Simulation summary

W substituting for Si in TaSi2 [P3112] (1 in 18) was studied in r2SCAN+SOC, where its near-Fermi-level density of states (DOS, window half-width ≈ 0.4 eV) equals 0.310 states/eV per atom. HfTi2TaN4 [Pmm2] was studied in MS2, where its near-Fermi-level density of states (DOS, window half-width ≈ 0.4 eV) equals 0.399 states/eV per atom. Within r2SCAN, Pd3Pt12Ru [P4/mmm, No. 123] is found to have a near-Fermi-level density of states (DOS, window half-width ≈ 0.4 eV) of 1.427 states/eV per atom. LiPt3 [R-3m, No. 166] was studied in vdW-DF3-opt1, where its near-Fermi-level density of states (DOS, window half-width ≈ 0.4 eV) equals 0.592 states/eV per atom. Zr3O2Se3Te [Cm] was studied in MS-B86bl, where its near-Fermi-level density of states (DOS, window half-width ≈ 0.4 eV) equals 0.168 states/eV per atom. Within PBEsol, Pt_{Pd} in AgPdCa4 [P4/mcc, No. 124] (sublattice concentration 1/4) is found to have a near-Fermi-level density of states (DOS, window half-width ≈ 0.4 eV) of 0.700 states/eV per atom. Al7Au16Ge [P4/mmm, No. 123] (far configuration) was studied in PBEsol, where its near-Fermi-level density of states (DOS, window half-width ≈ 0.4 eV) equals 0.256 states/eV per atom and its pair interaction energy (negative = attractive) equals 0.048 eV. Within LDA, C_{N} (site 4 of 6) in W4VTiN6 [Pm, No. 6] (sublattice concentration 1/12) is found to have a near-Fermi-level density of states (DOS, window half-width ≈ 0.4 eV) of 0.387 states/eV per atom. CoTi3Zr3Se2 [P-62m, No. 189] was studied in PBEsol, where its near-Fermi-level density of states (DOS, window half-width ≈ 0.4 eV) equals 0.828 states/eV per atom, its isotropic shear modulus μ (Hill approximation) equals 80.06 GPa, its modulus of elasticity (Hill average) equals 202.9 GPa, its elastic stiffness constant C11 equals 235.8 GPa, its elastic stiffness constant C12 equals 88.66 GPa and its elastic stiffness constant C13 equals 106.1 GPa. Within HSE06, Al substituting for Ge in alpha-ThSi2-type LaGe2 [I41/amd] (1 in 20) is found to have a near-Fermi-level density of states (DOS, window half-width ≈ 0.4 eV) of 0.340 states/eV per atom. ZrTiCu2Si4 [P4mm] was studied in r2SCAN, where its near-Fermi-level density of states (DOS, window half-width ≈ 0.4 eV) equals 0.386 states/eV per atom. Within r2SCAN+rVV10, Mn_{V} (site 1 of 2) in vanadium sesquioxide (V2O3) [Ia-3, No. 206] (sublattice concentration 1/16) is found to have a near-Fermi-level density of states (DOS, window half-width ≈ 0.4 eV) of 0.425 states/eV per atom, a spin polarisation of the electronic states near the Fermi level of 99.99 %, a total magnetization of the cell of 34 μ_B and a max. atomic spin moment ms of 4.135 μ_B.